{"formula": "SrCuPtGe2", "sg": "I-4m2", "xc": "HSE06", "E_f [eV/atom]": -0.60}
{"formula": "GeO2 (germanium oxide)", "sg": "Pnma", "xc": "r2SCAN", "remark": "doubtful: two programs disagree under PBEsol", "length of lattice vector a [Å]": 4.847, "lattice constant c [Å]": 8.094, "mean distance to the closest neighbouring atom [Å]": 1.778}
{"formula": "tetragonal barium dioxide", "sg": "I4/mmm", "experiment": "refractive index = 1.85 (at 589 nm, greatest principal value)", "xc": "PBEsol", "orientationally averaged electronic relative permittivity εr,∞": 3.674, "orientationally averaged refractive index in the long-wavelength limit": 1.917, "birefringence Δn (ne − no)": 0.068}
{"formula": "BBr3 (boron bromide)", "sg": "P6_3/m", "case": "P = 2 GPa", "xc": "r2SCAN+D3(BJ)", "remark": "without LO-TO splitting", "highest Γ-point phonon frequency [cm-1]": 800}
{"formula": "Hf2AuB2", "sg": "Cmmm", "xc": "rev-vdW-DF2", "DOS near EF (about ±0.2 eV) [states/eV per atom]": 0.404}
{"formula": "K2CuIrH6", "sg": "P-3m1", "case": "(0001)-plane biaxial strain: +1%", "xc": "r2SCAN", "softest optical mode frequency at q = 0 (negative if unstable) [cm-1]": -55.54}
{"formula": "Mg2ZnO3", "sg": "Cc", "xc": "evGW0@r2SCAN", "calculated minimum direct band gap [eV]": 5.068}
{"formula": "Ag (metallic silver)", "case": "+3% biaxial strain parallel to (111), zero out-of-plane strain", "xc": "optB86b-vdW", "ρλ perpendicular to the c-axis [10⁻¹⁶ Ω m²]": 8.856, "bulk resistivity × MFP, c direction [10⁻¹⁶ Ω m²]": 8.604, "strain energy [meV/atom]": 20.61, "average in-plane stress (σxx + σyy)/2 (tensile > 0) [GPa]": 5.970}
{"formula": "Zr2PtSi2", "sg": "P4/mbm", "xc": "r2SCAN", "volume per atom [Å³/atom]": 16.8}
{"formula": "InBSb2", "sg": "P-4m2", "case": "+1.6% axial strain in the [001] direction", "xc": "PBEsol", "remark": "doubtful", "basal-plane resistivity due to electron-phonon scattering at 300 K [micro-ohm cm]": 71.19, "phonon-induced electrical resistivity in the c direction at 300 K [micro-ohm cm]": 78.92, "total EPC strength λ": 0.192, "electron mean free path (EMFP) at 300 K [nm]": 11.27}
{"formula": "Pb2CdSnTe4", "sg": "R3m", "case": "+2% axial strain in the [0001] direction", "xc": "r2SCAN", "strain energy [meV/atom]": 1.367, "longitudinal stress in uniaxial tension (+) or compression (−) [GPa]": 0.619}
{"formula": "MgYAlSn2", "sg": "P3m1", "case": "in the MgYAlGe2 lattice", "xc": "HSE03", "remark": "without LO-TO splitting", "highest Γ-point phonon frequency [cm-1]": 325}
{"formula": "InGeCrF6", "sg": "P3", "case": "-0.75% uniaxial strain along [11-20]", "xc": "PBEsol+DMFT", "largest paramagnetic-state d-shell local moment at long times [μB]": 2.958, "instantaneous d-shell moment (maximum over sites) [μB]": 3.040}
{"formula": "TiRu2RhAl2", "sg": "Cmmm", "xc": "LDA (VWN)", "DOS near EF (about ±0.2 eV) [states/eV per atom]": 0.411}
{"formula": "ordered Hg0.5Zn0.5Te", "sg": "I-42d", "case": "P = 3 GPa", "xc": "HSE06", "calculated band-gap energy [eV]": 1.19}
{"formula": "PbGeSi6", "sg": "Amm2", "xc": "PBEsol", "remark": "without LO-TO splitting", "highest Γ-point phonon frequency [cm-1]": 477}
{"formula": "BaCdPt2In", "sg": "F222", "xc": "PBEsol", "remark": "doubtful: it relaxed to a cell whose proportions differ from the given one's by over 8%", "softest optical mode frequency at q = 0 (negative if unstable) [cm-1]": 70.09}
{"formula": "Cu2Al2SeSTe2", "sg": "C2", "case": "-1.5% axial strain in the [010] direction", "xc": "r2SCAN", "strain energy [meV/atom]": 0.812, "longitudinal stress in uniaxial tension (+) or compression (−) [GPa]": -0.729}
{"formula": "MgZn2O3", "sg": "P3m1", "case": "P = 15 GPa", "xc": "PBEsol", "remark": "without LO-TO splitting", "highest Γ-point phonon frequency [cm-1]": 653}
{"formula": "Mg4BiPN6", "sg": "Cm", "xc": "PET-OMat-S+D3(BJ) (machine-learned potential)", "softest optical mode frequency at q = 0 (negative if unstable) [cm-1]": 154.2}
{"formula": "Al5N2P3", "sg": "R3m", "case": "-0.8% axial strain in the [11-20] direction", "xc": "PBEsol", "softest optical mode frequency at q = 0 (negative if unstable) [cm-1]": 68.40}
{"formula": "SnPbScI7", "sg": "Cm", "xc": "PET-OMAD-S (machine-learned potential)", "shear modulus (VRH average) [GPa]": 7.92, "modulus of elasticity (Hill average) [GPa]": 19.37, "ν_VRH": 0.223, "polycrystalline longitudinal elastic wave velocity vl [km/s]": 2.004, "shear sound speed (polycrystalline) [km/s]": 1.197, "θD^el [K]": 117.5}
{"formula": "Ge5Si2C", "sg": "P3m1", "case": "-1.5% axial strain in the [11-20] direction", "xc": "PBEsol", "volume per atom [Å³/atom]": 19.1}
{"formula": "Zr2InN", "sg": "R-3m", "xc": "HSE03", "DOS near EF (about ±0.2 eV) [states/eV per atom]": 0.397, "average Fermi velocity [10⁵ m/s]": 4.248}